First-principles data

r2SCAN meta-GGA predicts that hexagonal Cl₃La₃O₆W (space group P6₃/m) has a mean LO phonon frequency ω_LO of 51 meV.

r2SCAN meta-GGA gives rhombohedral Cu₃S₃Y (space group R3̄) a mean LO phonon frequency ω_LO of 34 meV.

r2SCAN meta-GGA predicts that Ba2LaCu5S6 (space group C2/m) has a mean LO phonon frequency ω_LO of 27 meV.

r2SCAN meta-GGA gives orthorhombic N₃WY (space group Pmc2₁) a mean LO phonon frequency ω_LO of 72 meV.

r2SCAN meta-GGA gives tetragonal BiGaO₂S (space group P4mm) a mean LO phonon frequency ω_LO of 49 meV.

r2SCAN meta-GGA predicts that tetragonal B₂₄CMg₂ (space group P4̄n2) has a mean LO phonon frequency ω_LO of 32 meV.

r2SCAN meta-GGA predicts that double perovskite Ba₂O₆SbY (space group Fm3̄m) has a mean LO phonon frequency ω_LO of 56 meV.

r2SCAN meta-GGA gives tetragonal ErO₄V (space group I4₁/a) a mean LO phonon frequency ω_LO of 64 meV.

r²SCAN+rVV10 and r²SCAN gives tetragonal Cd₃MgTe₄ (space group I4̄2m) a mean LO phonon frequency ω_LO of 22 meV.

r2SCAN meta-GGA predicts that triclinic GaOPSe₃ (space group P1) has a mean LO phonon frequency ω_LO of 36 meV.

r²SCAN+rVV10 and r²SCAN gives Sr3SnSe4 (space group Pmm2) a mean LO phonon frequency ω_LO of 19 meV.

r2SCAN meta-GGA gives rhombohedral Cu₃SeTe₃V (space group R3m) a mean LO phonon frequency ω_LO of 16 meV.

r2SCAN meta-GGA predicts that cubic OSeZr (space group P2₁3) has a mean LO phonon frequency ω_LO of 51 meV.

r2SCAN meta-GGA predicts that BiSc2SbO8 (space group Cmmm) has a mean LO phonon frequency ω_LO of 73 meV.

r2SCAN meta-GGA predicts that KN5 (space group Pnma) has a mean LO phonon frequency ω_LO of 22 meV.

r²SCAN+rVV10 and r²SCAN predicts that monoclinic PbS₄Tl₂Zr (space group C2/c) has a mean LO phonon frequency ω_LO of 28 meV.

r2SCAN meta-GGA predicts that orthorhombic In₂O₅Sn (space group Cmcm) has a mean LO phonon frequency ω_LO of 64 meV.

r²SCAN+rVV10 and r²SCAN predicts that orthorhombic AlBa₂S₅Y (space group Cmc2₁) has a mean LO phonon frequency ω_LO of 33 meV.

r2SCAN meta-GGA gives wurtzite LaN (space group P63mc) a mean LO phonon frequency ω_LO of 65 meV.

r²SCAN+rVV10 and r²SCAN predicts that tetragonal In₂S₃ (space group I4₁md) has a mean LO phonon frequency ω_LO of 28 meV.

r²SCAN+rVV10 and r²SCAN predicts that orthorhombic AsBa₂BiMg (space group Cmc2₁) has a mean LO phonon frequency ω_LO of 18 meV.

r²SCAN+rVV10 and r²SCAN gives MgSb4Te7 (space group P-3m1) a mean LO phonon frequency ω_LO of 17 meV.

r²SCAN+rVV10 and r²SCAN predicts that monoclinic ErP₂Se₆Tl (space group P2₁) has a mean LO phonon frequency ω_LO of 15 meV.

r²SCAN+rVV10 and r²SCAN predicts that orthorhombic CsErSe₃Zn (space group Cmcm) has a mean LO phonon frequency ω_LO of 21 meV.